- Ca2CoIrO6 [P21/c]: r2SCAN+U quadrupole coupling size (Co) 93.5 MHz, highest NQR line (Co) 19.6 MHz
- orthorhombic ZnPtSr [Pnma]: DFT (r2SCAN) quadrupole coupling size (Zn) 8.83 MHz, highest NQR line (Zn) 2.62 MHz
- rhombohedral thallium trichlorostannate (TlSnCl3) [R-3]: r2SCAN+rVV10 quadrupole coupling size (Cl) 18.9 MHz, highest NQR line (Cl) 9.51 MHz
- tetragonal AuCu2Pd [I4/mmm]: DFT (r2SCAN) quadrupole coupling size (Cu) 4.30 MHz, highest NQR line (Cu) 2.15 MHz
- Ca4AsP2 [I-42d]: DFT (r2SCAN) quadrupole coupling size (As) 35.8 MHz, highest NQR line (As) 17.9 MHz, field gradient Vzz (P) 2.05 ×10²¹ V/m², field gradient's asymmetry (P) 0.74
- rhombohedral PuK3Rb3I8 [R-3m]: r2SCAN+U quadrupole coupling size (K) 0.645 MHz, highest NQR line (K) 0.338 MHz
- orthorhombic BiPtBaSb [Cmcm]: r2SCAN+rVV10 quadrupole coupling size (Bi) 354 MHz, highest NQR line (Bi) 59.0 MHz, field gradient Vzz (Sb) 33.5 ×10²¹ V/m², field gradient's asymmetry (Sb) 0.68, quadrupole coupling size (Sb) 440 MHz, highest NQR line (Sb) 123 MHz
- Ba2LaMoO6 [C2/m]: r2SCAN+U quadrupole coupling size (La) 34.7 MHz, highest NQR line (La) 6.93 MHz, field gradient Vzz (Mo) 5.77 ×10²¹ V/m², field gradient's asymmetry (Mo) 0.14, quadrupole coupling size (Mo) 3.07 MHz, highest NQR line (Mo) 0.917 MHz
- Sr2MnO3Br [P4/nmm]: r2SCAN+U+rVV10 quadrupole coupling size (Br) 15.2 MHz, highest NQR line (Br) 7.62 MHz
- tetragonal ZnCuPd2 [P4/mmm]: DFT (r2SCAN) quadrupole coupling size (Cu) 3.54 MHz, highest NQR line (Cu) 1.77 MHz, field gradient Vzz (Zn) -0.48 ×10²¹ V/m², field gradient's asymmetry (Zn) 0.00, quadrupole coupling size (Zn) 1.42 MHz, highest NQR line (Zn) 0.426 MHz
- tetragonal AlGaCu4TiSc [P4/mmm]: DFT (r2SCAN) quadrupole coupling size (Al) 0.258 MHz, highest NQR line (Al) 0.077 MHz
- monoclinic LaPb6O7Cl [C2/m]: r2SCAN+rVV10 quadrupole coupling size (Cl) 1.00 MHz, highest NQR line (Cl) 0.555 MHz